Simulation summary

Within HSE06@PBE, MgZn₅Se₆ (space group Cm, No. 8) is found to have a calculated lowest direct band-gap energy E_dir of 2.280 eV.
Within HSE06@PBE, NaHTeO₄ (space group P2₁/c, No. 14) (using the NaHSeO₄ cell parameters) is found to have a calculated lowest direct band-gap energy E_dir of 4.328 eV.
Within PBEsol, Ru2GeSi (space group P21) is found to have an E_f of -0.5 eV atom⁻¹.
Within PBEsol, Sn2CGe (space group P3m1) is found to have a volume of 22 Å³/atom.
Within r2SCAN, Mg₂ZnO₃ (space group P3̄m1, No. 164) (remark: without LO-TO splitting) is found to have a highest Γ-point phonon frequency of 635 cm⁻¹.
zinc blende HfC was studied in PBE0 (remark: doubtful: the step to a band edge, which was taken from another method's bands, may not hold here), where its calculated lowest direct band-gap energy E_dir equals 1.654 eV.
Within PBEsol, Mg₂GaAl₃O₈ (space group Cm, No. 8) is found to have a harmonic mean of the directional hole effective masses of 1.196 m_0.
HfSeTe (space group P2/m, No. 10) (uniaxial strain ε = -2.4% along [100]) was studied in PBE+D3(BJ), where its ΔE vs. the undeformed cell equals 2.242 meV atom⁻¹ and its stress along the uniaxial loading direction (positive for tension) equals -1.177 GPa.
In₂AlSb₃ (space group C222, No. 21) was studied in PBEsol, where its volume equals 33 Å³/atom.
LaAgSTe (space group P2₁/c, No. 14) was studied in PBEsol (remark: doubtful: it includes the strain energy of another functional's geometry), where its E_f equals -1.3 eV atom⁻¹.
Within rVV10, an ultrathin sheet of SnPtS₂Se₂ (ε_biax = +1.2% in plane) is found to have a calculated energy gap of 0.9 eV.
A sheet of Hf2SnS3Se3 (-3% biaxial strain in its plane) was studied in HSE06@PBE, where its calculated lowest direct band-gap energy E_dir equals 1.602 eV.
Within GFN1-xTB (tight binding), an ultrathin sheet of ordered W₀.₅Mo₀.₅S₂ (uniaxially strained by +0.8% along a shortest lattice vector) is found to have a min. optical phonon freq. at Γ (imag. as negative) of 115.0 cm⁻¹.
WMo3O12 (space group Pm) was studied in LDA, where its average electron effective mass equals 0.93 m_0.
Sc₂O₃ (space group Ia3̄, No. 206) (using the Y₂O₃ cell parameters) was studied in r2SCAN (remark: doubtful), where its harmonic mean of the directional hole effective masses equals 1.361 m_0.
ordered InAs₀.₂₅Sb₀.₇₅ (space group P4̄3m, No. 215) was studied in PET-OMat-S (machine-learned potential), where its E_f equals -0.1 eV atom⁻¹.